Calculations on the reaction CH3CH(CH3)OH* → CH3C(CH3)OH* + H* on Rh(111) precovered with 9.9 F per nm² (1.01 nm² cell) with rev-vdW-DF2 (remark: this method missed its lab check on clean surfaces' barriers; the barrier may be too high, as the path starts above the reactants' lowest state; only an estimate, as no saddle converged) yield an activation barrier from the adsorbed reactant of 1.13 eV and an energy of the transition state less that on the clean surface, both relative to the gas of -0.44 eV. Calculations on the reaction CoCl2* → CoCl* + Cl* on Si-terminated CoSi2(111) precovered with 5.4 CH3 per nm² (1.12 nm² cell) with r2SCAN+rVV10//rev-vdW-DF2 (remark: the same calculation in rev-vdW-DF2 missed its lab check on clean surfaces' barriers; the surface itself rearranges; the layer rearranges into a lower form than its reference; the saddle has no imaginary mode on a rigid slab) yield an activation barrier from the adsorbed reactant of 0.55 eV and a reverse activation barrier from the separately adsorbed products of 0.79 eV. With rev-vdW-DF2, we obtain for the reaction Ir(MeCp)(cod)* → Ir(cyclo[CCH2CH2CHCHCH2CH2CH])(MeCp)* + H* on Ir(211) precovered with 7.7 CO per nm² (1.82 nm² cell, cod: 1,5-cyclooctadiene) (remark: this method missed its lab check on clean surfaces' barriers) an activation barrier from the adsorbed reactant of 1.09 eV and an energy of the transition state relative to the gas-phase reactant of -0.28 eV. With optB88-vdW//rev-vdW-DF2, we obtain for the reaction TiBr4* → TiBr3* + Br* on Al-terminated γ-TiAl(110) precovered with 8.8 H per nm² (1.37 nm² cell) (remark: the same calculation in rev-vdW-DF2 missed its lab check on clean surfaces' barriers) an activation barrier from the adsorbed reactant of 0.32 eV, an energy of the transition state relative to the gas-phase reactant of -2.26 eV and an energy of the transition state less that on the clean surface, both relative to the gas of -0.20 eV.